Calculations on the (100) surface of ZrAsS (Immm) (5.4 Å film) with HSE06 (remark: doubtful) yield a D(E) averaged from about 0.2 eV below to about 0.2 eV above E$_{F}$ of 0.278 states/eV per atom.
With r2SCAN, we obtain for Ga2 La1 Sc1 (Fm-3m, #225) a D(E) averaged from about 0.2 eV below to about 0.2 eV above E$_{F}$ of 0.467 states/eV per atom and an average Fermi velocity of 5.110 10⁵ m/s.
Calculations on the (110) facet of Ir2 Sn3 (C2/c, #15) (10.3 Å thick film) with PBEsol yield a D(E) averaged from about 0.2 eV below to about 0.2 eV above E$_{F}$ of 0.536 states/eV per atom.
With r2SCAN, we obtain for the (110) surface of Nb5Ru3 (P4/mmm) (9.0 Å film) a D(E) averaged from about 0.2 eV below to about 0.2 eV above E$_{F}$ of 0.874 states/eV per atom.
With HSE06, we obtain for the (010) facet of Cu1 La2 Sn6 (Amm2, #38) (6.7 Å thick film) (remark: doubtful) a D(E) averaged from about 0.2 eV below to about 0.2 eV above E$_{F}$ of 0.352 states/eV per atom.
Calculations on a 2D form of Te5 V1 (Cmcm, #63) (2-layer-thick film) with BEEF-vdW yield a D(E) averaged from about 0.2 eV below to about 0.2 eV above E$_{F}$ of 0.165 states/eV per atom and a highest spin magnetic moment among all atomic sites of 1.237 μ_B.
With HSE06, we obtain for the (110) facet of Hf1 Zn3 Zr2 (P4/mmm, #123) (11.6 Å thick film) a D(E) averaged from about 0.2 eV below to about 0.2 eV above E$_{F}$ of 0.482 states/eV per atom.
Calculations on the (100) facet of S1 Sc2 (P4/nmm, #129) (10.8 Å thick film) with r2SCAN yield a D(E) averaged from about 0.2 eV below to about 0.2 eV above E$_{F}$ of 0.756 states/eV per atom.
With PBEsol, we obtain for the (100) facet of As1 Y1 Zr1 (P4/nmm, #129) (6.1 Å thick film) a D(E) averaged from about 0.2 eV below to about 0.2 eV above E$_{F}$ of 1.250 states/eV per atom.
Calculations on MnZrS3 (P21/m) with optB86b-vdW yield a D(E) averaged from about 0.2 eV below to about 0.2 eV above E$_{F}$ of 0.290 states/eV per atom, a spin polarisation of the electronic states near the Fermi level of 61.06 % and a highest spin magnetic moment among all atomic sites of 4.047 μ_B.
Calculations on the (0001) facet of Ba1 Mo3 Se3 (P6$_{3}$/m, #176) (11.2 Å thick film) with HSE06 yield a D(E) averaged from about 0.2 eV below to about 0.2 eV above E$_{F}$ of 0.299 states/eV per atom.
Calculations on the (110) facet of ordered Sr$_{1.5}$Ca$_{0.5}$Zn (P4mm, #99) (10.9 Å thick film) with r2SCAN+SOC yield a D(E) averaged from about 0.2 eV below to about 0.2 eV above E$_{F}$ of 0.981 states/eV per atom.
With HSE06, we obtain for a (10-10) surface slab of Al1 Ta1 Ti1 (about 8 Å thick, with cadmium in place of the outermost aluminum) a D(E) averaged from about 0.2 eV below to about 0.2 eV above E$_{F}$ of 0.709 states/eV per atom.
Calculations on the (100) surface of Ag3Cu (P4/nmm) (5.7 Å film) with r2SCAN yield a D(E) averaged from about 0.2 eV below to about 0.2 eV above E$_{F}$ of 0.290 states/eV per atom.
With LDA, we obtain for Al1 F6 In2 (C2/m, #12) a D(E) averaged from about 0.2 eV below to about 0.2 eV above E$_{F}$ of 0.060 states/eV per atom.
With PBEsol, we obtain for the (010) surface of Ti5TaCo6 (Cmmm) (12.5 Å film) a D(E) averaged from about 0.2 eV below to about 0.2 eV above E$_{F}$ of 0.970 states/eV per atom, a spin polarisation of the electronic states near the Fermi level of 16.19 % and a highest spin magnetic moment among all atomic sites of 0.741 μ_B.
Calculations on the (100) facet of Rh1 Si1 Ta1 (Pnma, #62) (9.5 Å thick film) with r2SCAN+D3(BJ) yield a D(E) averaged from about 0.2 eV below to about 0.2 eV above E$_{F}$ of 0.354 states/eV per atom.
Calculations on the (100) facet of N2 Ti1 V2 W1 (Imm2, #44) (3.9 Å thick film) with HSE06 yield a D(E) averaged from about 0.2 eV below to about 0.2 eV above E$_{F}$ of 0.329 states/eV per atom.
Calculations on the (110) facet of Ta3 V1 (Fm-3m, #225) (9.1 Å thick film) with PBEsol yield a D(E) averaged from about 0.2 eV below to about 0.2 eV above E$_{F}$ of 1.390 states/eV per atom.
Calculations on the (100) facet of Hf1 N1 Nb2 (P4/nmm, #129) (6.5 Å thick film) with HSE06 yield a D(E) averaged from about 0.2 eV below to about 0.2 eV above E$_{F}$ of 0.654 states/eV per atom.
With r2SCAN, we obtain for the (001) facet of Eu1 Ni1 Si2 (Cmcm, #63) (6.0 Å thick film) (remark: not the ground state) a D(E) averaged from about 0.2 eV below to about 0.2 eV above E$_{F}$ of 1.212 states/eV per atom, a spin polarisation of the electronic states near the Fermi level of 53.40 % and a highest spin magnetic moment among all atomic sites of 6.847 μ_B.
With HSE06, we obtain for the (110) facet of Cu1 Hf4 Zn3 (P4/mmm, #123) (4.6 Å thick film) (remark: doubtful) a D(E) averaged from about 0.2 eV below to about 0.2 eV above E$_{F}$ of 0.587 states/eV per atom.
Calculations on the (100) surface of PdTi2Ge2 (P4/mbm) (9.6 Å film) with PBEsol yield a D(E) averaged from about 0.2 eV below to about 0.2 eV above E$_{F}$ of 0.996 states/eV per atom.
With HSE06, we obtain for the (101) facet of Ba2 Sr2 Zn1 (I4/mmm, #139) (12.1 Å thick film) a D(E) averaged from about 0.2 eV below to about 0.2 eV above E$_{F}$ of 1.212 states/eV per atom.
With HSE06, we obtain for Nb1 Ni1 Sn1 (F-43m, #216) a D(E) averaged from about 0.2 eV below to about 0.2 eV above E$_{F}$ of 0.728 states/eV per atom and an average Fermi velocity of 3.601 10⁵ m/s.
With r2SCAN, we obtain for the (11-20) facet of Co1 Rh4 (R-3m, #166) (4.0 Å thick film) a D(E) averaged from about 0.2 eV below to about 0.2 eV above E$_{F}$ of 1.301 states/eV per atom, a spin polarisation of the electronic states near the Fermi level of -3.40 % and a highest spin magnetic moment among all atomic sites of 2.251 μ_B.
Calculations on Ir2 Sc3 Sn1 (P4/mmm, #123) with HISS+SOC yield a D(E) averaged from about 0.2 eV below to about 0.2 eV above E$_{F}$ of 0.243 states/eV per atom.
With r2SCAN, we obtain for the (11-20) facet of As1 N1 Ti2 (R3m, #160) (7.8 Å thick film) a D(E) averaged from about 0.2 eV below to about 0.2 eV above E$_{F}$ of 0.423 states/eV per atom.
Calculations on B19 MoPt with HSEsol yield a D(E) averaged from about 0.2 eV below to about 0.2 eV above E$_{F}$ of 0.439 states/eV per atom and an average Fermi velocity of 5.610 10⁵ m/s.
Calculations on C1 N1 Nb2 Ta2 (P3m1, #156) with HSE06 yield a D(E) averaged from about 0.2 eV below to about 0.2 eV above E$_{F}$ of 0.328 states/eV per atom.
Calculations on the (100) facet of B1 N1 Ti2 (Cmcm, #63) (7.8 Å thick film) with LDA yield a D(E) averaged from about 0.2 eV below to about 0.2 eV above E$_{F}$ of 0.554 states/eV per atom.
Calculations on the (100) facet of In1 Pd2 Pu2 (P4/mbm, #127) (3.7 Å thick film) with r2SCAN (remark: not the ground state) yield a D(E) averaged from about 0.2 eV below to about 0.2 eV above E$_{F}$ of 1.004 states/eV per atom, a spin polarisation of the electronic states near the Fermi level of 48.29 % and a highest spin magnetic moment among all atomic sites of 5.426 μ_B.